Sr2MnGe2O7 melilite, P substitutional on O (site 2 of 3), substituted fraction x = 1/28 by r2SCAN+rVV10 (remark: doubtful: it includes the strain energy of another functional's geometry) -> substitution energy 4.74 eV
SrHI, Se substitutional on I in a sheet, substituted fraction x = 1/8 by HSE06 -> substitution energy 1.87 eV
tetragonal KNbO3, Hf substitutional on Nb, substituted fraction x = 1/6 by PBEsol (remark: doubtful) -> substitution energy 0.20 eV
ordered Hf0.5Ti0.5S1.25Se0.75 (space group P3m1, #156), Nb substitutional on Hf (site 1 of 2), substituted fraction x = 1/8 by r2SCAN+D3(BJ)-ATM -> substitution energy 1.95 eV
MnFeSi2 (space group P4/mmm, #123), Ru substitutional on Fe, substituted fraction x = 1/8 by optPBE-vdW (remark: doubtful: it includes the strain energy of another functional's geometry) -> substitution energy -0.02 eV
V2Ir3Al (space group P4/mmm, #123), Sn substitutional on Al, substituted fraction x = 1/4 by MACE-MPA-0 (machine-learned potential) -> substitution energy 2.44 eV
zinc-blende ZnTe, Be substitutional on Zn, substituted fraction x = 1/16 by PBEsol -> substitution energy 0.19 eV
SC16 GaAs, Si substitutional on Ga, substituted fraction x = 1/32 by SevenNet-0 (machine-learned potential) -> substitution energy 0.35 eV